{"formula": "Yb2AsI", "sg": "R-3m", "xc": "r2SCAN+rVV10", "ΔEf [eV per atom]": -1.59}
{"formula": "Sr2Pt4AuSb3", "sg": "P-4m2", "xc": "DFT-r2SCAN", "imaginary part of the interband dielectric function at 3 eV": 8.2, "imaginary part of the interband dielectric function at 5 eV": 6.4}
{"formula": "TiO", "sg": "P1", "xc": "r2SCAN+U", "Ti 3d orbital occupancy per atom": 2.5, "titanium 3d band centre (filled states only, valence band top at zero) [eV]": -2.67, "O 2p orbital occupancy per atom": 5.0, "oxygen 2p band centre (filled states only, valence band top at zero) [eV]": -6.38}
{"formula": "C6H10Cl4N2Pt", "sg": "P21/c", "xc": "r2SCAN+rVV10", "C 2p orbital occupancy per atom": 2.9, "carbon 2p band centre (filled states only, valence band top at zero) [eV]": -4.41, "Cl 3p orbital occupancy per atom": 5.4, "chlorine 3p band centre (filled states only, valence band top at zero) [eV]": -1.26}
{"formula": "Mn2Ni9Ga", "sg": "P4/mmm", "xc": "DFT-r2SCAN", "ρλ along the worst axis [×10⁻¹⁶ Ω m²]": 12.1, "spin polarisation of the current [%]": 59}
{"formula": "Sc3Hf2TiN6", "sg": "C2/m", "xc": "DFT-r2SCAN", "Re(ε) at 633 nm": -4.6, "imaginary relative permittivity (2nk) at 633 nm": 2.2}
{"formula": "SrCuZnF6", "sg": "C2", "xc": "DFT-r2SCAN", "net spin moment [μB/atom]": 0.11}
{"formula": "Hf3Ga4", "sg": "Cmcm", "xc": "DFT-r2SCAN", "calculated E_gap [eV]": 0.00}
{"formula": "ScZrSnC", "sg": "P-3m1", "xc": "DFT-r2SCAN", "average volume per atom [A^3/atom]": 18.2}
{"formula": "Tl2TmNpSe4", "sg": "P2/m", "xc": "r2SCAN+rVV10", "VB1–VB2 splitting in the spin channel of the VBM [eV]": 0.31}
{"formula": "Sr2CuAgN", "sg": "P4/mmm", "xc": "DFT-r2SCAN", "closest Cu–N contact distance [Å]": 1.88, "closest Sr–N contact distance [Å]": 2.69, "closest Sr–Ag contact distance [Å]": 3.28}
{"formula": "Li2Ni3O6", "sg": "P-1", "xc": "DFT-HSE06", "calculated E_gap [eV]": 1.88}